formula	symmetry	case	method	surface energy σ [J m⁻²]
SrCu4Au8	I4/mmm	(111) surface	r²SCAN	1.1